First-principles data

α-quartz SiO₂ [P3₂21], P atom occupying a Si lattice site next to an O monovacancy (PSi–VO), total magnetic moment 1 μB for q = 0 and 0 μB for q = -1, metastable configuration at q = -1 by HISS (remark: this method missed its lab check) → transition level above valence band (0/-1) 7.02 eV, transition level below conduction band (0/-1) 1.95 eV
the reaction cyclo[C(C(C)(CH3))CHCHC(CO)CHCH]* → cyclo[C(C(C)(CH2))CHCHC(CO)CHCH]* + H* on Ru(10-11) by rev-vdW-DF2 (remark: this method missed its lab check) → activation barrier from the adsorbed reactant 0.68 eV
CH₃O* dissociation into CH₃* and O* on the Si-terminated C49-TiSi₂(021) surface (a < c < b) by r²SCAN+rVV10//rev-vdW-DF2 (remark: the same calculation in rev-vdW-DF2 missed its lab check) → activation barrier from the adsorbed reactant 1.73 eV
Mn-for-Mo substitution in a freestanding 2H-phase MoSe₂ monolayer by dielectric-dependent range-separated hybrid r²SCAN (remark: the defect holds the carrier little better than the perfect sheet does; such values missed their lab check) → transition level above valence band (-1/-2) 2.49 eV, transition level below conduction band (-1/-2) -0.06 eV, transition level relative to the vacuum level (-1/-2) -3.49 eV
CuAu-I ordered In₀.₅Ga₀.₅As [P-4m2], Cr interstitial migration, an ordered alloy, path: the lowest for long-range travel within one plane, charge +1 by PBEsol (remark: not checked against measurements) → migration barrier 0.37 eV
layer of O adatoms on Si-terminated RhSi (011) (MnP-type, axes b < a < c), surface cell area 1.58 nm² by r²SCAN+rVV10//rev-vdW-DF2 (remark: not checked against measurements; the surface itself rearranges; at best metastable in rev-vdW-DF2; may be far too high, as forms that rebuild the surface were set aside) → mean formation energy per adsorbate (15.2 per nm², against O2(g)) -2.32 eV
the reaction cyclo[CCCH2CH2CCH(O)CH2CH2]* + O* → cyclo[CCCH2CH2CH(O)CCHCH2]* + OH* on Ir(211) by r²SCAN+rVV10//rev-vdW-DF2 (remark: the same calculation in rev-vdW-DF2 missed its lab check) → activation barrier from the separately adsorbed reactants 1.77 eV
gas-phase dissociative ionization e⁻ + GeCl2(NMe2)2 → GeCl2(NMe2)⁺ + NMe2 + 2 e⁻ by B2GP-PLYP-D3(BJ)//ωB97X-D3(BJ) (remark: not checked against measurements) → thermochemical threshold energy at 0 K 10.36 eV
am-InGaZnO₄, Zn atom (neighbours O at 1.96, 1.96 and 1.99 Å; H at 1.60 Å; nearest metal Ga at 2.91 Å; 1.6 Å from the defect) at an O vacancy holding two H (charge 0; as two H on metals; the missing O was bonded to 3 In and 1 Zn; nearest metals Zn at 1.9 Å, In at 2.2 Å, In at 2.2 Å, In at 2.3 Å and Zn at 3.0 Å) by LAK on r²SCAN geometries (remark: such values missed their lab check; a learned potential made the glass) → quadrupole coupling C_Q of ⁶⁷Zn -13.0 MHz, field-gradient asymmetry η 0.59
SnMo6S8 [R-3], r2SCAN structure by HSE06 + Boltzmann transport with a constant relaxation time (remark: the same calculation in r2SCAN missed its lab check on Hall coefficients for a constant mean free path; the mean Hall coefficient's sign depends on the scattering that is assumed) → ordinary weak-field Hall coefficient at 295 K (negative if electron-like) (field along a) -0.857 ×10⁻¹⁰ m³/C, ordinary weak-field Hall coefficient at 295 K (negative if electron-like) (field along c) -1.63 ×10⁻¹⁰ m³/C, ordinary weak-field Hall coefficient at 295 K (negative if electron-like) (averaged over directions) -1.11 ×10⁻¹⁰ m³/C
TS2 of Si-N scission by H₂SO₄(aq) (silicon nitride modeled as the cluster Si(NH₂)₃-N(SiH₃)₂), 3 further explicit waters, etchant at 1 mol/L, its parts already together, associative path; at this point: H transfer by B3LYP-D4/C-PCM → Si-N distance (bond to the leaving group) 1.740 Å, magnitude of the imaginary frequency 723 cm-1
bare Ru(0001) versus amorphous SiO2 with 4.1 OH per nm², initial uptake of bis(cyclopentadienyl)ruthenium after the inhibitor 3-hexyne (100 Pa; a full layer wherever it stays), precursor at 10 Pa by transition-state theory on r²SCAN+rVV10 (no better than guessing on published processes) (remark: this method missed its lab check on sticking probabilities; first steps on ideal surfaces, not a film's selectivity; one patch of a glass that a learned potential made; the slab has a lower form; this approach missed its lab check on selectivity; uptake on Ru(0001) is rough) → log10 of the uptake rate on Ru(0001) over that on SiO2 (150 °C) -10.3, log10 of the uptake rate on Ru(0001) over that on SiO2 (250 °C) -9.3, log10 of the uptake rate on Ru(0001) over that on SiO2 (350 °C) -8.5